Relaxed structures from a DFT study of Nb on Mg's site in MgZnO2 (Pmc21)

They can include metastable forms and reference structures, such as a clean host or a free molecule. Learned potentials proposed many of the starting structures, and made any amorphous part.

A periodic cell (Mg15NbO32Zn16, charge +2, net moment 1 μB), relaxed in HSE06:
64
Lattice="-6.5291 5.614 5.1527 -6.5291 5.614 -5.1527 -6.5291 -5.614 5.1527" pbc="T T T"
Mg -6.531 4.578 -2.506
O -8.18 3.741 -1.983
O -4.882 3.74 -1.987
O -9.804 6.531 -1.962
Zn -11.408 3.884 -0.056
Mg -3.314 0.948 -0.023
Mg -9.701 0.95 -0.026
Mg -6.518 0.972 -0.003
Zn -4.896 3.743 0.002
Zn -8.158 3.753 0.004
Mg -13.063 6.57 0.012
Mg -9.786 6.571 0.013
Zn -11.341 9.283 -0.039
Nb -12.983 0.923 0.192
O -11.394 1.917 0.55
O -8.14 1.882 0.597
O -4.893 1.875 0.598
O -13.063 4.679 0.607
O -9.784 4.704 0.604
O -6.524 4.74 0.569
O -11.425 7.468 0.601
O -13.12 10.283 0.6
Mg -6.526 4.645 2.54
Mg -9.791 -0.959 2.577
Mg -3.264 -0.95 2.57
Mg -6.532 -0.941 2.562
Zn -8.13 1.866 2.577
Zn -4.915 1.863 2.579
Mg -13.061 4.668 2.587
Mg -9.788 4.669 2.571
Zn -14.685 7.474 2.582
Zn -11.42 7.47 2.589
Zn -14.757 1.905 2.659
Zn -11.348 1.91 2.689
O -13.043 0.916 2.979
O -4.904 -1.869 3.142
O -8.154 3.761 3.149
O -8.152 -1.876 3.159
O -9.775 0.915 3.179
O -6.525 0.912 3.197
O -14.697 3.763 3.174
O -11.421 3.767 3.167
O -4.909 3.759 3.166
O -16.337 6.533 3.173
O -13.054 6.537 3.177
O -9.764 6.537 3.172
Zn -8.173 -1.798 5.12
Mg -13.057 0.965 5.052
Zn -8.282 3.665 5.099
Mg -9.795 0.936 5.161
Zn -14.685 3.766 5.164
Zn -11.449 3.767 5.165
O -8.15 -3.773 5.749
O -8.172 1.849 5.749
O -14.661 1.863 5.722
O -11.446 1.856 5.71
O -13.068 4.714 5.75
O -9.801 4.706 5.75
O -9.792 -0.932 5.758
O -16.348 4.715 5.754
Mg -9.801 -0.952 7.727
Zn -14.709 1.887 7.697
Zn -11.376 1.894 7.679
O -13.036 0.906 8.502

A periodic cell (Mg15NbO32Zn16, charge +1, net moment 2 μB), relaxed in HSE06 with forces of up to 0.13 eV/Å left:
64
Lattice="-6.5291 5.614 5.1527 -6.5291 5.614 -5.1527 -6.5291 -5.614 5.1527" pbc="T T T"
Mg -6.529 4.572 -2.516
O -8.179 3.736 -1.985
O -4.879 3.736 -1.989
O -9.802 6.527 -1.965
Zn -11.322 9.284 -0.057
Mg -9.742 0.965 -0.016
Mg -6.521 0.973 -0.01
Mg -3.291 0.965 -0.018
Zn -4.89 3.748 0.003
Zn -8.162 3.752 0.004
Zn -11.419 3.866 -0.049
Mg -13.058 6.581 0.009
Mg -9.776 6.566 0.011
Nb -13.01 0.875 0.234
O -11.416 1.932 0.601
O -8.15 1.877 0.589
O -4.891 1.874 0.588
O -13.059 4.703 0.61
O -9.787 4.702 0.604
O -6.526 4.736 0.561
O -11.412 7.465 0.594
O -13.078 10.224 0.58
Mg -6.529 4.64 2.536
Mg -9.793 -0.956 2.572
Mg -3.264 -0.955 2.571
Mg -6.53 -0.941 2.56
Zn -14.758 1.911 2.642
Zn -8.136 1.855 2.571
Zn -4.91 1.855 2.569
Mg -13.058 4.673 2.587
Mg -9.789 4.673 2.57
Zn -14.698 7.469 2.582
Zn -11.415 7.467 2.582
Zn -11.342 1.917 2.684
O -13.047 0.911 2.972
O -8.152 -1.872 3.142
O -4.907 -1.875 3.142
O -8.159 3.749 3.138
O -4.901 3.75 3.142
O -9.77 0.911 3.194
O -6.523 0.913 3.194
O -14.694 3.769 3.176
O -11.419 3.777 3.181
O -16.348 6.537 3.18
O -13.058 6.543 3.173
O -9.768 6.537 3.177
Mg -13.058 0.965 5.049
Zn -8.166 -1.773 5.107
Zn -8.274 3.669 5.092
Mg -9.801 0.943 5.17
Zn -14.677 3.767 5.169
Zn -11.439 3.772 5.175
O -8.142 -3.704 5.735
O -14.658 1.863 5.724
O -11.452 1.86 5.722
O -8.173 1.851 5.749
O -9.794 -0.919 5.761
O -16.336 4.721 5.751
O -13.06 4.722 5.752
O -9.785 4.719 5.753
Mg -9.797 -0.946 7.727
Zn -14.691 1.871 7.712
Zn -11.421 1.869 7.707
O -13.064 0.876 8.513

A periodic cell (Mg15NbO32Zn16, net moment 1 μB), relaxed in HSE06 with forces of up to 0.31 eV/Å left:
64
Lattice="-6.5291 5.614 5.1527 -6.5291 5.614 -5.1527 -6.5291 -5.614 5.1527" pbc="T T T"
Mg -6.529 4.55 -2.489
O -8.187 3.73 -1.984
O -4.87 3.73 -1.988
O -9.804 6.525 -1.971
Zn -11.42 3.883 -0.069
Zn -11.338 9.304 -0.055
Mg -9.722 0.962 -0.038
Mg -6.515 0.98 -0.022
Mg -3.291 0.96 -0.037
Zn -8.163 3.761 0.006
Zn -4.884 3.753 0.005
Mg -9.777 6.577 0.004
Nb -12.966 0.885 0.263
O -11.407 1.927 0.559
O -8.143 1.882 0.579
O -4.885 1.875 0.578
O -13.059 4.709 0.602
O -9.79 4.713 0.595
O -6.522 4.747 0.56
O -11.417 7.478 0.579
O -13.11 10.262 0.619
Mg -6.531 -0.942 2.544
Mg -6.524 4.661 2.538
Mg -9.791 -0.955 2.567
Mg -3.261 -0.952 2.561
Zn -14.761 1.912 2.635
Zn -8.128 1.862 2.563
Zn -4.909 1.859 2.562
Mg -13.057 4.671 2.576
Mg -9.784 4.676 2.557
Zn -14.693 7.468 2.566
Zn -11.409 7.465 2.569
Zn -11.334 1.917 2.681
O -13.042 0.897 2.933
O -8.151 -1.866 3.138
O -4.904 -1.866 3.126
O -8.152 3.759 3.129
O -4.906 3.755 3.141
O -9.762 0.912 3.183
O -6.52 0.909 3.184
O -14.695 3.772 3.164
O -11.414 3.78 3.163
O -16.339 6.533 3.163
O -13.053 6.54 3.163
O -9.765 6.535 3.161
Mg -13.056 0.97 5.03
Zn -8.158 -1.792 5.103
Mg -6.529 0.971 5.15
Zn -8.279 3.678 5.084
Mg -9.795 0.939 5.161
Zn -14.679 3.768 5.161
Zn -11.442 3.773 5.163
O -8.129 -3.751 5.719
O -14.654 1.864 5.713
O -11.447 1.859 5.699
O -8.17 1.857 5.732
O -16.34 4.731 5.748
O -13.061 4.733 5.737
O -9.791 4.723 5.745
O -9.782 -0.922 5.755
Mg -9.799 -0.947 7.719
Zn -14.677 1.874 7.709
Zn -11.415 1.875 7.69
O -13.047 0.889 8.552

A periodic cell (Mg15NbO32Zn16, charge -1, net moment 2 μB), relaxed in HSE06:
64
Lattice="-6.5291 5.614 5.1527 -6.5291 5.614 -5.1527 -6.5291 -5.614 5.1527" pbc="T T T"
Mg -9.739 4.712 -2.606
Mg -6.511 4.721 -2.493
O -8.146 3.733 -1.995
O -4.895 3.728 -1.993
O -9.752 6.58 -2
O -11.317 1.944 -0.261
Mg -9.692 0.923 -0.126
Zn -11.403 3.882 -0.101
Mg -3.314 0.946 -0.035
Mg -6.524 0.959 -0.031
Zn -4.917 3.746 -0.003
Zn -8.139 3.756 -0.003
Mg -9.749 6.582 -0.023
Zn -11.357 9.326 0.002
Nb -12.974 1.014 0.276
O -8.152 1.862 0.577
O -4.907 1.859 0.582
O -13.049 4.724 0.581
O -9.774 4.713 0.597
O -11.409 7.457 0.563
O -13.048 10.228 0.605
O -6.522 4.611 0.721
Mg -6.553 -0.898 2.522
Zn -14.63 7.48 2.538
Mg -9.838 -0.887 2.569
Zn -14.535 1.816 2.619
Zn -11.642 1.751 2.591
Zn -8.232 1.855 2.572
Zn -4.883 1.855 2.567
Mg -13.03 4.603 2.566
Mg -9.819 4.628 2.576
Zn -11.427 7.473 2.551
Mg -6.534 4.611 2.663
O -8.182 -1.797 3.142
O -4.887 -1.691 3.062
O -16.188 6.451 3.061
O -9.836 0.951 3.239
O -6.548 0.962 3.152
O -14.671 3.713 3.154
O -11.417 3.704 3.208
O -8.188 3.731 3.167
O -4.871 3.736 3.188
O -13.027 6.5 3.155
O -9.833 6.506 3.17
O -13.178 0.797 3.605
Zn -8.173 -1.768 5.107
Mg -6.525 0.975 5.117
Zn -14.675 3.731 5.138
Zn -8.205 3.717 5.126
Mg -9.831 0.974 5.215
Zn -11.429 3.718 5.187
Mg -13.072 0.938 5.499
O -8.235 -3.68 5.641
O -9.817 -0.927 5.736
O -8.147 1.862 5.712
O -16.307 4.717 5.74
O -13.07 4.715 5.717
O -9.769 4.715 5.737
O -14.741 1.914 5.841
O -11.409 1.894 5.898
Mg -9.765 -1.016 7.694
Zn -14.745 1.903 7.807
Zn -11.373 1.914 7.909
O -13.127 0.893 8.293

A periodic cell (Mg15NbO32Zn16, charge +3), relaxed in DD-RSH-CAM with forces of up to 0.24 eV/Å left:
64
Lattice="-6.5291 5.614 5.1527 -6.5291 5.614 -5.1527 -6.5291 -5.614 5.1527" pbc="T T T"
Mg -9.782 4.676 -2.578
Mg -6.526 4.622 -2.459
O -8.168 3.751 -2
O -4.884 3.751 -2
O -9.794 6.536 -1.97
Nb -13.055 0.931 0.044
Mg -9.696 0.918 -0.023
Mg -3.356 0.918 -0.023
Mg -6.526 0.967 0.004
Zn -8.162 3.738 -0.01
Zn -4.89 3.738 -0.01
Zn -11.41 3.895 -0.043
Mg -9.791 6.544 0.002
Mg -13.055 6.574 0.008
Zn -11.277 9.257 -0.047
O -11.498 1.799 0.544
O -8.156 1.873 0.595
O -4.896 1.873 0.595
O -13.055 4.682 0.609
O -9.786 4.687 0.607
O -6.526 4.717 0.575
O -11.414 7.458 0.596
O -13.055 10.413 0.61
Mg -6.526 4.56 2.512
Mg -9.799 -0.937 2.575
Mg -6.526 -0.93 2.561
Zn -8.14 1.856 2.576
Zn -4.912 1.855 2.575
Mg -13.055 4.679 2.588
Mg -9.786 4.67 2.569
Zn -14.669 7.475 2.587
Zn -11.442 7.475 2.587
Zn -14.732 1.902 2.746
Zn -11.378 1.902 2.746
O -13.055 0.929 3.071
O -8.154 -1.863 3.161
O -4.898 -1.863 3.161
O -9.787 0.923 3.184
O -6.526 0.916 3.2
O -14.693 3.768 3.159
O -11.417 3.768 3.159
O -8.154 3.76 3.17
O -4.897 3.76 3.17
O -16.334 6.536 3.185
O -13.055 6.534 3.191
O -9.776 6.536 3.185
Zn -8.171 -1.719 5.109
Mg -13.055 0.949 5.111
Zn -8.303 3.644 5.106
Mg -9.79 0.931 5.155
Zn -14.661 3.779 5.152
Zn -11.449 3.779 5.152
O -8.083 -3.815 5.696
O -8.166 1.844 5.749
O -14.677 1.862 5.706
O -11.434 1.861 5.706
O -9.795 -0.927 5.76
O -16.322 4.701 5.759
O -13.055 4.713 5.759
O -9.789 4.701 5.759
Zn -14.83 1.95 7.64
Zn -11.284 1.947 7.641
Mg -9.795 -0.944 7.722
O -13.053 0.875 8.514

A periodic cell (Mg15NbO32Zn16, charge +2, net moment 1 μB), relaxed in DD-RSH-CAM with forces of up to 0.23 eV/Å left:
64
Lattice="-6.5291 5.614 5.1527 -6.5291 5.614 -5.1527 -6.5291 -5.614 5.1527" pbc="T T T"
Mg -6.532 4.592 -2.502
O -8.176 3.747 -1.985
O -4.886 3.747 -1.991
O -9.801 6.533 -1.959
Zn -11.406 3.878 -0.053
Mg -9.698 0.937 -0.03
Mg -3.322 0.935 -0.024
Mg -6.52 0.962 -0.005
Zn -8.159 3.749 0.006
Zn -4.895 3.742 0.003
Mg -13.062 6.562 0.01
Mg -9.786 6.561 0.011
Zn -11.344 9.282 -0.037
Nb -12.99 0.932 0.179
O -11.399 1.9 0.543
O -8.142 1.873 0.592
O -4.896 1.868 0.592
O -13.062 4.677 0.607
O -9.784 4.702 0.609
O -6.524 4.733 0.578
O -11.423 7.461 0.595
O -13.117 10.298 0.608
Mg -6.525 4.644 2.544
Mg -9.795 -0.95 2.576
Mg -6.532 -0.934 2.564
Mg -3.26 -0.942 2.57
Zn -8.133 1.865 2.575
Zn -4.912 1.861 2.577
Mg -13.06 4.675 2.584
Mg -9.787 4.676 2.57
Zn -14.683 7.476 2.58
Zn -11.423 7.472 2.586
Zn -14.755 1.907 2.66
Zn -11.352 1.913 2.69
O -13.044 0.921 2.993
O -4.901 -1.86 3.14
O -8.155 3.764 3.148
O -8.155 -1.868 3.156
O -9.778 0.918 3.183
O -6.525 0.914 3.199
O -14.697 3.768 3.169
O -11.419 3.773 3.165
O -4.905 3.762 3.163
O -16.334 6.536 3.176
O -13.054 6.537 3.181
O -9.768 6.538 3.176
Zn -8.175 -1.796 5.122
Mg -13.056 0.954 5.067
Zn -8.272 3.668 5.103
Mg -9.793 0.93 5.159
Zn -14.682 3.766 5.163
Zn -11.448 3.768 5.165
O -8.156 -3.784 5.745
O -8.17 1.844 5.743
O -14.664 1.857 5.716
O -11.443 1.852 5.706
O -9.793 -0.93 5.761
O -16.347 4.71 5.756
O -13.067 4.712 5.756
O -9.797 4.701 5.754
Mg -9.799 -0.944 7.726
Zn -14.717 1.892 7.696
Zn -11.371 1.899 7.679
O -13.035 0.908 8.496

A periodic cell (Mg15NbO32Zn16, charge +1, net moment 2 μB), relaxed in DD-RSH-CAM with forces of up to 0.12 eV/Å left:
64
Lattice="-6.5291 5.614 5.1527 -6.5291 5.614 -5.1527 -6.5291 -5.614 5.1527" pbc="T T T"
Mg -6.525 4.593 -2.531
O -8.172 3.748 -1.982
O -4.88 3.746 -1.981
O -9.806 6.528 -1.959
Mg -9.724 0.946 -0.027
Mg -3.329 0.946 -0.027
Mg -6.526 0.953 -0.011
Zn -8.157 3.745 0.009
Zn -4.895 3.745 0.01
Zn -11.395 3.819 -0.035
Mg -13.054 6.555 0.008
Mg -9.783 6.559 0.009
Zn -11.371 9.298 -0.033
Nb -13.051 0.943 0.246
O -11.323 1.913 0.599
O -8.138 1.864 0.59
O -4.915 1.864 0.59
O -13.056 4.674 0.599
O -9.777 4.704 0.611
O -6.527 4.729 0.575
O -11.416 7.452 0.589
O -13.055 10.193 0.628
Mg -9.795 -0.946 2.568
Mg -6.526 -0.939 2.569
Mg -3.258 -0.947 2.568
Zn -14.763 1.915 2.633
Zn -11.348 1.913 2.633
Zn -8.139 1.864 2.577
Zn -4.912 1.863 2.577
Mg -13.055 4.67 2.575
Mg -9.784 4.676 2.574
Mg -6.525 4.676 2.557
Zn -14.69 7.478 2.575
Zn -11.42 7.477 2.576
O -13.057 0.925 2.999
O -8.158 -1.857 3.143
O -4.895 -1.858 3.143
O -8.152 3.76 3.147
O -4.901 3.759 3.149
O -9.774 0.915 3.194
O -6.526 0.915 3.197
O -14.693 3.779 3.174
O -11.417 3.777 3.173
O -16.331 6.539 3.171
O -13.056 6.535 3.174
O -9.778 6.539 3.171
Zn -8.187 -1.794 5.117
Mg -13.054 0.957 5.068
Zn -8.21 3.685 5.119
Mg -9.799 0.945 5.162
Zn -14.681 3.76 5.167
Zn -11.429 3.76 5.166
O -8.165 1.837 5.74
O -14.666 1.856 5.71
O -11.444 1.858 5.71
O -16.332 4.705 5.749
O -9.778 4.705 5.749
O -8.258 -3.701 5.752
O -9.804 -0.91 5.765
O -13.055 4.706 5.757
Mg -9.799 -0.939 7.728
Zn -14.686 1.875 7.712
Zn -11.423 1.874 7.711
O -13.054 0.923 8.412

A periodic cell (Mg15NbO32Zn16, charge -1, net moment 2 μB), relaxed in DD-RSH-CAM with forces of up to 0.16 eV/Å left:
64
Lattice="-6.5291 5.614 5.1527 -6.5291 5.614 -5.1527 -6.5291 -5.614 5.1527" pbc="T T T"
Mg -9.746 4.715 -2.605
Mg -6.513 4.72 -2.485
O -8.152 3.738 -1.999
O -4.892 3.736 -1.996
O -9.762 6.573 -1.987
O -11.319 1.93 -0.276
Mg -9.691 0.921 -0.136
Zn -11.4 3.87 -0.107
Mg -3.309 0.94 -0.032
Mg -6.521 0.951 -0.027
Zn -4.913 3.744 -0.003
Zn -8.145 3.752 -0.002
Mg -9.754 6.575 -0.015
Zn -11.365 9.325 0.001
Nb -12.976 1.003 0.238
O -8.152 1.853 0.571
O -4.904 1.852 0.579
O -13.047 4.72 0.58
O -9.78 4.712 0.604
O -11.413 7.453 0.563
O -13.049 10.23 0.617
O -6.524 4.608 0.709
Mg -6.554 -0.895 2.527
Zn -14.629 7.481 2.535
Mg -9.833 -0.884 2.568
Zn -14.556 1.829 2.638
Zn -11.635 1.767 2.646
Zn -8.228 1.86 2.573
Zn -4.885 1.858 2.567
Mg -13.029 4.617 2.567
Mg -9.816 4.637 2.583
Mg -6.535 4.616 2.642
Zn -11.423 7.474 2.556
O -8.181 -1.798 3.144
O -4.89 -1.69 3.055
O -16.187 6.454 3.06
O -9.826 0.943 3.248
O -6.548 0.958 3.158
O -14.671 3.732 3.156
O -11.418 3.733 3.222
O -8.184 3.738 3.165
O -4.874 3.741 3.182
O -13.026 6.509 3.162
O -9.827 6.511 3.178
O -13.185 0.798 3.593
Zn -8.174 -1.782 5.115
Mg -6.525 0.964 5.116
Zn -14.678 3.736 5.144
Zn -8.199 3.718 5.128
Mg -9.827 0.966 5.218
Zn -11.428 3.723 5.205
Mg -13.073 0.931 5.483
O -8.232 -3.694 5.661
O -9.813 -0.93 5.743
O -8.142 1.856 5.708
O -16.312 4.721 5.74
O -13.073 4.716 5.73
O -9.765 4.717 5.745
O -14.743 1.908 5.825
O -11.409 1.883 5.884
Mg -9.767 -1.005 7.695
Zn -14.742 1.902 7.79
Zn -11.37 1.911 7.905
O -13.121 0.893 8.237

A periodic cell (Mg15NbO32Zn16, net moment 1 μB), relaxed in DD-RSH-CAM with forces of up to 0.17 eV/Å left:
64
Lattice="-6.5291 5.614 5.1527 -6.5291 5.614 -5.1527 -6.5291 -5.614 5.1527" pbc="T T T"
Mg -6.53 4.578 -2.488
O -8.177 3.739 -1.991
O -4.88 3.74 -1.996
O -9.8 6.531 -1.966
Zn -11.413 3.888 -0.066
Zn -11.338 9.295 -0.055
Mg -9.705 0.939 -0.043
Mg -3.307 0.941 -0.036
Mg -6.518 0.966 -0.022
Zn -4.884 3.748 0.002
Zn -8.162 3.757 0.004
Mg -9.778 6.567 0.002
Nb -12.968 0.898 0.236
O -11.397 1.917 0.545
O -8.143 1.874 0.574
O -4.891 1.867 0.573
O -13.059 4.705 0.601
O -9.785 4.712 0.601
O -6.522 4.733 0.572
O -11.419 7.469 0.575
O -13.116 10.275 0.62
Mg -6.523 4.655 2.545
Mg -9.795 -0.946 2.568
Mg -6.531 -0.932 2.55
Mg -3.255 -0.94 2.561
Zn -14.754 1.913 2.639
Zn -8.132 1.858 2.561
Zn -4.906 1.855 2.561
Mg -13.057 4.679 2.573
Mg -9.783 4.686 2.559
Zn -14.687 7.472 2.564
Zn -11.414 7.469 2.569
Zn -11.342 1.921 2.685
O -13.042 0.909 2.956
O -8.154 -1.856 3.14
O -4.898 -1.852 3.126
O -8.155 3.758 3.128
O -4.901 3.755 3.14
O -9.769 0.917 3.183
O -6.522 0.915 3.186
O -14.696 3.777 3.159
O -11.412 3.786 3.157
O -16.33 6.537 3.166
O -13.053 6.54 3.168
O -9.772 6.538 3.168
Zn -8.164 -1.794 5.11
Mg -13.055 0.956 5.064
Mg -6.529 0.959 5.146
Zn -8.277 3.674 5.085
Mg -9.792 0.932 5.155
Zn -14.675 3.766 5.158
Zn -11.445 3.773 5.16
O -8.144 -3.767 5.719
O -8.168 1.85 5.725
O -14.66 1.86 5.71
O -11.44 1.857 5.693
O -13.061 4.728 5.748
O -9.793 4.712 5.749
O -9.787 -0.92 5.758
O -16.339 4.72 5.752
Mg -9.797 -0.938 7.717
Zn -14.692 1.882 7.711
Zn -11.397 1.887 7.687
O -13.043 0.895 8.532

A periodic cell (Mg15NbO32Zn16, charge +1, atomic moments summing to 1.6 μB), relaxed in r2SCAN with forces of up to 0.39 eV/Å left:
64
Lattice="-6.5291 5.614 5.1527 -6.5291 5.614 -5.1527 -6.5291 -5.614 5.1527" pbc="T T T"
Mg -6.527 4.589 -2.536
O -8.176 3.742 -1.981
O -4.876 3.743 -1.982
O -9.811 6.522 -1.961
Mg -9.72 0.954 -0.029
Mg -6.526 0.961 -0.015
Mg -3.329 0.954 -0.029
Zn -8.155 3.748 0.008
Zn -4.897 3.747 0.007
Zn -11.397 3.831 -0.044
Mg -13.056 6.565 0.006
Mg -9.78 6.567 0.011
Zn -11.359 9.301 -0.04
Nb -13.061 0.944 0.291
O -11.3 1.942 0.607
O -8.135 1.873 0.594
O -4.916 1.872 0.593
O -13.054 4.679 0.599
O -9.777 4.705 0.607
O -6.525 4.736 0.569
O -11.416 7.457 0.591
O -13.054 10.16 0.618
Mg -9.789 -0.958 2.564
Mg -3.262 -0.957 2.565
Mg -6.526 -0.949 2.564
Zn -14.764 1.911 2.639
Zn -11.345 1.914 2.641
Zn -8.143 1.865 2.577
Zn -4.911 1.865 2.577
Mg -13.056 4.665 2.575
Mg -9.783 4.668 2.572
Mg -6.526 4.668 2.552
Zn -14.692 7.477 2.576
Zn -11.42 7.479 2.576
O -13.053 0.924 3.006
O -8.154 -1.87 3.141
O -4.898 -1.87 3.141
O -8.152 3.757 3.147
O -4.899 3.758 3.146
O -9.772 0.907 3.192
O -6.527 0.912 3.191
O -14.691 3.775 3.175
O -11.418 3.778 3.174
O -16.334 6.536 3.166
O -13.055 6.536 3.167
O -9.778 6.537 3.166
Zn -8.184 -1.782 5.109
Mg -13.056 0.969 5.059
Zn -8.222 3.689 5.113
Mg -9.8 0.953 5.163
Zn -14.679 3.754 5.167
Zn -11.432 3.753 5.166
O -8.165 1.844 5.745
O -14.665 1.859 5.722
O -11.445 1.858 5.721
O -16.326 4.708 5.745
O -13.055 4.709 5.75
O -9.784 4.708 5.745
O -8.28 -3.671 5.759
O -9.805 -0.909 5.759
Mg -9.796 -0.946 7.724
Zn -14.677 1.862 7.72
Zn -11.434 1.862 7.718
O -13.055 0.909 8.43

A periodic cell (Mg15NbO32Zn16, charge +2, atomic moments summing to 0.8 μB), relaxed in r2SCAN with forces of up to 0.14 eV/Å left:
64
Lattice="-6.5291 5.614 5.1527 -6.5291 5.614 -5.1527 -6.5291 -5.614 5.1527" pbc="T T T"
Mg -6.528 4.576 -2.517
O -8.179 3.74 -1.989
O -4.876 3.74 -1.988
O -9.81 6.525 -1.975
Zn -11.304 9.274 -0.059
Mg -9.749 0.954 -0.018
Mg -6.541 0.973 -0.003
Mg -3.35 0.954 -0.023
Zn -8.161 3.745 0.002
Zn -11.416 3.82 -0.025
Zn -4.902 3.752 0
Mg -9.791 6.549 0.004
Mg -13.055 6.57 0.013
Nb -13.137 0.923 0.191
O -11.437 1.847 0.613
O -8.165 1.877 0.6
O -4.918 1.882 0.596
O -13.056 4.681 0.611
O -9.794 4.683 0.609
O -6.534 4.741 0.566
O -11.414 7.457 0.596
O -12.987 10.27 0.593
Mg -6.535 4.643 2.534
Mg -9.793 -0.951 2.567
Mg -3.271 -0.964 2.578
Mg -6.524 -0.942 2.561
Zn -8.143 1.865 2.582
Zn -4.922 1.867 2.576
Mg -13.056 4.67 2.589
Mg -9.785 4.662 2.577
Zn -14.699 7.469 2.592
Zn -11.428 7.473 2.582
Zn -14.762 1.908 2.685
Zn -11.355 1.909 2.673
O -13.068 0.913 2.98
O -8.152 -1.869 3.136
O -4.905 3.762 3.143
O -4.91 -1.884 3.163
O -9.778 0.913 3.194
O -6.529 0.912 3.199
O -14.695 3.767 3.165
O -11.42 3.77 3.176
O -8.149 3.76 3.171
O -16.357 6.535 3.176
O -13.062 6.539 3.179
O -9.776 6.533 3.177
Mg -13.059 0.965 5.043
Zn -8.184 -1.722 5.091
Zn -8.246 3.674 5.122
Mg -9.799 0.958 5.166
Zn -14.67 3.765 5.165
Zn -11.432 3.764 5.167
O -8.199 -3.678 5.698
O -14.669 1.854 5.705
O -11.456 1.859 5.717
O -16.318 4.709 5.749
O -9.808 -0.907 5.759
O -8.161 1.854 5.757
O -13.05 4.714 5.751
O -9.771 4.717 5.758
Mg -9.799 -0.947 7.722
Zn -14.74 1.895 7.674
Zn -11.411 1.88 7.692
O -13.091 0.897 8.495
